According to DFT (r2SCAN), the 12 Zn atoms in amorphous In-Ga-Zn oxide (In:Ga:Zn = 4:1:1) (defect-free, quenched sample 5) (remark: not checked against measurements; a learned potential made the glass) has a σ of the initial-state Zn 1s CLS over atoms of 0.21 eV, a min. Zn 1s ΔEB (initial state, vs. mean) of -0.34 eV and a ΔBE_max(Zn 1s) (initial-state approximation, referenced to the site average) of 0.41 eV.